Simulation summary

We ran r²SCAN on a Zn atom (bonded to 3 O; to 4 O without the defect; 1.85 Å from the defect) at an O vacancy (charge 0; the missing O was bonded to 2 In and 2 Zn; nearest metals In at 1.7 Å, Zn at 1.9 Å, In at 2.1 Å, Zn at 2.1 Å and Ga at 3.4 Å) in a-InGaZnO4 (low density, 5.24 g/cc) (remark: such values missed their lab check; a learned potential made the glass) and found that its quadrupole coupling C_Q of ⁶⁷Zn is 25.4 MHz and its field-gradient asymmetry η is 0.64.